formula	space group	system	functional	mean density of states in a window of roughly ±0.2 eV centred on EF [states/eV per atom]	spin polarization near EF [%]	largest local magnetic moment (spin contribution) [μ_B]	experiment
FeMnAs	#189	biaxial ε∥ = -1%, (0001) plane	PBEsol	0.535	-63.15	2.965	unstrained FeMnAs (P4/nmm): ordered moment = 3.6 μB (for Mn, neutron diffraction)